DFT results

PbSnO3 (Pm-3m), at 5 GPa by WC (remark: doubtful) → hole eff. mass (directional harmonic avg.) 1.504 m0
ScGa$_{2}$AlO$_{6}$ (Cm, monoclinic), 5 GPa by PBE (remark: doubtful) → hole eff. mass (directional harmonic avg.) 2.356 m0
InGa$_{2}$AlO$_{6}$ (R3, rhombohedral) by PBEsol (remark: doubtful) → hole eff. mass (directional harmonic avg.) 1.601 m0
In$_{2}$ScGa$_{2}$AlN$_{6}$ (Cm, monoclinic), uniaxial [001] strain of +0.5% by LDA → hole eff. mass (directional harmonic avg.) 1.134 m0
BaSrZr$_{2}$O$_{6}$ (P4/mmm, tetragonal), uniaxial [001] strain of +2.4% by TPSS (remark: doubtful) → hole eff. mass (directional harmonic avg.) 1.295 m0
Zr3Si3N8 (R3), +1% uniaxial strain along [0001] by LAK → hole eff. mass (directional harmonic avg.) 2.055 m0
ScGe$_{2}$SbSe$_{5}$ (P3m1, trigonal) by SCAN → hole eff. mass (directional harmonic avg.) 0.472 m0
PbSi2C3 (Imm2), +0.8% uniaxial strain along [010] by PBEsol+D3(BJ) → hole eff. mass (directional harmonic avg.) 0.865 m0, E$_{strain}$ 0.846 meV atom⁻¹, uniaxial stress (tension positive) 2.764 GPa
GeHf2O6 (C2) by LDA (remark: doubtful) → hole eff. mass (directional harmonic avg.) 2.888 m0
AgScO$_{2}$ (I4$_{1}$/amd, tetragonal) by PBEsol (remark: doubtful: the gap is so narrow that the bands may be inverted) → hole eff. mass (directional harmonic avg.) 1.246 m0
KBe$_{2}$BO$_{3}$F$_{2}$ (R32, rhombohedral), uniaxial [11$\bar{2}$0] strain of +0.8% by PBEsol (remark: doubtful) → hole eff. mass (directional harmonic avg.) 2.562 m0
Na$_{2}$TaNbO$_{6}$ (Pmm2, orthorhombic) by SCAN (remark: doubtful) → hole eff. mass (directional harmonic avg.) 1.588 m0
HfS$_{2}$, isolated sheet by r²SCAN → hole eff. mass (directional harmonic avg.) 0.270 m0
gamma-Li$_{3}$AsO$_{4}$ by PBE (remark: doubtful) → hole eff. mass (directional harmonic avg.) 3.760 m0
CdZnS$_{2}$ (P$\bar{4}$m2, tetragonal), lattice parameters set to CdZnSe$_{2}$ values by PBE+D4+SOC → hole eff. mass (directional harmonic avg.) 0.328 m0
InAlPAs (Pmm2), +4.5% shear strain between [100] and [001] by PBEsol → hole eff. mass (directional harmonic avg.) 0.191 m0, E$_{strain}$ 6.969 meV atom⁻¹, τ 2.068 GPa